First-principles data

Q: What does DFT (r2SCAN) give for Na2OsCdH6 (sodium osmium cadmium hydride) (P-3m1)?
A: The Os–H nearest-neighbor distance is 1.71 Å, the Cd–H nearest-neighbor distance is 2.24 Å and the Na–H nearest-neighbor distance is 2.30 Å.